DFT results

| Compound | Symmetry | System | experimental value | Theory | Remark | Magnetization M [μ_B/atom] |
|---|---|---|---|---|---|---|
| Co3PtNi2(110) surface | C2/m, no. 12 | 9.7 Å film | - | r²SCAN | - | 1.29 |
| Gd2CuO4 | I4/mmm, no. 139 | - | - | HSE | - | 2.00 |
| MnBiO4 | - | (110)-oriented film, about 8 Å thick (on the ordered crystal's own axes), with S for the outermost O | - | GGA-PBEsol | - | 0.33 |
| MnIr5 | P2/m, no. 10 | - | - | r²SCAN | - | 0.49 |
| TiMnCrO6 | P312, no. 149 | - | - | MS2 | not the ground state | 0.56 |
| Ni3PdCu | Cmcm, no. 63 | - | - | HSE | - | 0.59 |
| Ni5AuInCo | Immm, no. 71 | - | - | GGA-PBEsol | - | 0.46 |
| PtPdNi2 | - | (11-20)-oriented film, about 8 Å thick, with Zn for the outermost Pd | - | BEEF-vdW | - | 0.46 |
| Eu(0001) surface | P63/mmc, no. 194 | 12.2 Å film | - | GGA-PBEsol | - | 7.51 |
| RhCo | I41/amd | (110) surface, 5.1 Å film | - | r²SCAN+rVV10 | - | 1.59 |
| V2Pd3Au3 | Fmmm, no. 69 | - | - | HSE | - | 0.68 |
| MgCd2CuO4 | Cmmm | - | - | DFT-LDA | - | 0.00 |
| Nb3Mo2CrC6 | C2/m | - | - | r²SCAN | - | 0.11 |
| LuMn2Ge2(100) surface | I4/mmm, no. 139 | 7.7 Å film | - | r²SCAN | - | 1.44 |
| W2MoVO8(010) surface | Cmmm, no. 65 | 10.2 Å film | - | r²SCAN | doubtful | 0.02 |
| Pd3Ni2(001) surface | C2/c, no. 15 | 8.6 Å film | - | HSE | - | 0.60 |
| Ce2S3 | - | (001)-oriented film, about 8 Å thick, with Se for the outermost S | - | GGA-PBEsol | - | 0.39 |
| Pt2Pd2Ni5 | C2/m | (001) surface, 11.0 Å film | - | HSE | - | 0.81 |
| Fe2Pd5 | C2/c | (001) surface, 10.5 Å film | - | HISS | - | 1.15 |
| CrRh2 | - | (010)-oriented film, about 14 Å thick ({10-10} on the underlying hexagonal axes), with Co for the outermost Rh | - | GGA-PBEsol | doubtful | 0.17 |
| HfTi2CrC4(010) surface | C2/m, no. 12 | 4.6 Å film | - | r²SCAN | - | 0.09 |
| AgSnMnTe3 | - | (001)-oriented film, about 9 Å thick (on the ordered crystal's own axes), with S for the outermost Te | - | HSE | - | 0.67 |
| SrRuO3 | Imma | - | SrRuO3 (GdFeO3-type orthorhombic perovskite, Pnma): saturation moment per atom 0.32 μB (approximate) | HSE | - | 0.40 |
| TaVMo2S6Se2 | Pm, no. 6 | - | - | SOGGA11 | - | 0.06 |
| BaAg2VS4(010) surface | I222, no. 23 | 10.5 Å film | - | HSE | - | 0.12 |
| Ruddlesden-Popper Sr3Fe2O6 | I4/mmm | (101) surface, 3.7 Å film | - | HSEsol | not the ground state | 0.91 |
| FeTaO4 | C2/m, no. 12 | - | - | LAK | - | 0.83 |
| CoNi4(110) surface | I4/m, no. 87 | 7.8 Å film | - | HISS | doubtful: the cells may be in different spin or electronic states, so their differences needn't come from the stated change | 1.15 |
| NiC4N2H8O4 | C2/m | - | - | rVV10 | - | 0.11 |
| Ti5Co4Al | P4/mmm, no. 123 | - | - | GGA-PBEsol | doubtful | 0.21 |
| CrGeO4 | I41md | (110) surface, 4.4 Å film | - | HSE | - | 0.33 |
| Mn3Pd7 | C2/m | - | - | r²SCAN | not the ground state | 1.41 |